With r²SCAN, we obtain for half-Heusler MnPdSb a shear modulus of 29 GPa and a tensile modulus of 80 GPa.